{"compound": "O-enriched TiN(001)/monoclinic ZrO2(010)/TiN(001) heterostructure (O excess of 5.5 nm⁻²)", "system": "interstitial H (2.0 Å into the monoclinic ZrO2(010) from the electrode's outer plane; nearest its centre are H at 0.0 Å, O at 1.0 Å and O at 2.1 Å) in a stack", "method": "PBEsol on r2SCAN geometries", "remark": "atoms' shifts narrowly missed their lab check; one small model of the interface", "initial-state Zr 3d binding-energy shift caused by the defect (one atom 2.8 Å from the defect's centre) [eV]": 0.00, "initial-state O 1s binding-energy shift caused by the defect (mean over 2 atoms 2.9 Å from the defect's centre) [eV]": 0.05, "initial-state Ti 2p binding-energy shift caused by the defect (one atom 2.9 Å from the defect's centre) [eV]": 0.02, "initial-state N 1s binding-energy shift caused by the defect (one atom 3.0 Å from the defect's centre) [eV]": 0.05, "initial-state O 1s binding-energy shift caused by the defect (one atom 3.0 Å from the defect's centre) [eV]": -0.01, "initial-state Ti 2p binding-energy shift caused by the defect (one atom 3.3 Å from the defect's centre) [eV]": 0.02}
{"compound": "orthorhombic Hf0.5Zr0.5O2 between W(001) electrodes with 6.0 more O per nm²", "system": "F on O's site (1.9 Å into the orthorhombic Hf0.5Zr0.5O2 from the electrode's outer plane that the polarization points away from; nearest its centre are F at 0.0 Å, Hf at 2.2 Å and W at 2.3 Å) in a stack", "method": "PBEsol on r2SCAN geometries", "remark": "atoms' shifts narrowly missed their lab check; one small model of the interface; the stack has a lower, rebuilt form", "initial-state Zr 3d binding-energy shift caused by the defect (one atom 3.7 Å from the defect's centre) [eV]": -0.03, "initial-state O 1s binding-energy shift caused by the defect (one atom 3.8 Å from the defect's centre) [eV]": 0.08}